Computed values

Crystal, Space group, System, Theory, Cell volume per atom [Å³/atom]
SnGe11, No. 21, -0.5% (010) biaxial strain, PET-OMat-S (machine-learned potential), 24.8